| Formula | Symmetry | Case | Functional | Remark | Result | lab value |
|---|---|---|---|---|---|---|
| CoSnCl5F | P1 | at 2 GPa | HSE06 | - | calculated E$_{g}$ 3.5 eV | - |
| IrSe2 | P42/mnm | - | optB88-vdW | - | density of states within about 0.2 eV of the Fermi energy 1.187 states/eV per atom | - |
| TeBiBr | P3m1 | - | HSE06+D3(BJ) | - | calculated E$_{g}$ 1.6 eV | band gap 0.6 eV (CdI2 type, approximate value) |
| Ra$_{2}$ZnF$_{6}$ | P$\bar{3}$m1 | - | r2SCAN | - | static dielectric constant 12 | - |
| In$_{3}$Al$_{5}$P$_{6}$As$_{2}$ | R3m | - | PET-MAD-S 1.6 (machine-learned potential) | - | lowest ω$_{opt}$(Γ) (< 0 if imaginary) 31.59 cm-1; isotropic average of the lattice thermal conductivity tensor at 300 K 24.07 W/(m K); in-plane (⊥ c) lattice thermal conductivity at 300 K 30.77 W/(m K); phonon thermal conductivity along the c-axis at 300 K 10.66 W/(m K); orientation-averaged phonon thermal conductivity at 300 K for isotopically pure material 24.11 W/(m K) | - |
| half-Heusler VNiSb | - | at 2.5 GPa | LDA | without LO-TO splitting | highest-frequency Γ mode without LO–TO splitting 247 cm-1 | - |
| RbFeIrAs$_{2}$ | I$\bar{4}$m2 | - | PET-OMat-S (machine-learned potential) | - | volume per atom 22 Å³ per atom | - |
| Ca$_{2}$Sc$_{6}$O | Fm$\bar{3}$m | - | PBEsol | - | volume per atom 23 Å³ per atom | - |
| Na2TlInF6 | R3 | - | MS0 | - | calculated direct band gap 4.584 eV | - |
| GaAl2P2As | P3m1 | - | GFN1-xTB (tight binding) | - | volume per atom 22 Å³ per atom | - |
| Hf$_{3}$CN$_{2}$ | P$\bar{6}$2m | - | PBEsol | - | density of states within about 0.2 eV of the Fermi energy 0.680 states/eV per atom; polycrystalline shear modulus in the Voigt-Reuss-Hill approximation 110.4 GPa; VRH-averaged elastic modulus E 287.1 GPa; elastic modulus C$_{11}$ 446.1 GPa; elastic modulus C$_{12}$ 145.0 GPa; elastic modulus C$_{13}$ 84.34 GPa | - |
| WRuNi$_{2}$ | P4/mmm | - | PBEsol | - | volume per atom 12 Å³ per atom | - |